{"formula": "In2AlB3N6", "sg": "P31m", "xc": "DFT-PBEsol", "electron effective mass [m0]": 0.31}
{"formula": "rhombohedral TiBaO3", "case": "Ti-site Sn, 1 of 7 replaced", "xc": "DFT-PBE", "cell length a [Å]": 5.761, "length of lattice vector c [Å]": 7.094, "mean dopant–neighbour distance over the 3 closest atoms [Å]": 2.075, "ΔV_atom/V_atom [%]": 0.845}
{"formula": "PbCl2-type BaF2(010) slab", "case": "film 8.2 angstroms in thickness", "xc": "DFT-PBE", "electron affinity χ [eV]": 1.0}
{"formula": "Sn2CGe(11-20) slab", "sg": "R3m", "case": "film 6.0 angstroms in thickness", "xc": "DFT-PBEsol", "VBM depth below vacuum [eV]": 4.3}
{"formula": "Ti2CN(11-20) slab", "sg": "R-3m", "case": "film 7.5 angstroms in thickness", "xc": "DFT-PBEsol", "WF [eV]": 3.7}
{"formula": "Al3CuRu", "sg": "I4mm", "xc": "optB88-vdW", "remark": "doubtful", "electronic density of states near the Fermi level (within about 0.4 eV) [states/eV per atom]": 0.290}
{"formula": "CoNi3Si4", "sg": "Pm", "case": "neutral Ni vacancy (site 1 of 3), 32-atom cell, from the pure elements", "xc": "PET-OMat-S (machine-learned potential)", "energy of formation [eV]": 2.1}
{"formula": "Al2NP", "sg": "R3m", "xc": "DFT-PBE", "remark": "without LO-TO splitting", "maximum zone-center phonon frequency (no LO-TO splitting) [1/cm]": 632}
{"formula": "B1 HfN", "xc": "optB86b-vdW", "electronic density of states near the Fermi level (within about 0.4 eV) [states/eV per atom]": 0.302}
{"formula": "NiB", "sg": "Cmcm", "case": "Ni-site Cu, 25% Cu-doped", "xc": "vdW-DF-C09", "electronic density of states near the Fermi level (within about 0.4 eV) [states/eV per atom]": 0.390}
{"formula": "Ti4CN", "sg": "I-4m2", "case": "(100) surface, 6.2 Å film", "xc": "PET-MAD-S 1.6 (machine-learned potential)", "γ_surf [J m⁻²]": 2.2}
{"formula": "Ca2GeO4", "sg": "P21/c", "xc": "DFT-PBEsol", "cell length a [Å]": 5.835, "b [Å]": 8.270, "length of lattice vector c [Å]": 9.213}